When a Zn atom (bonded to 5 O at 1.95 to 2.12 Å) in amorphous oxide of Ga and Zn in the atomic ratio 1:2 (defect-free, melt-quenched sample 6) is calculated with r²SCAN with semicore states (remark: such values missed their lab check; a learned potential made the glass), the QCC C_Q for Zn-67 is -22.6 MHz.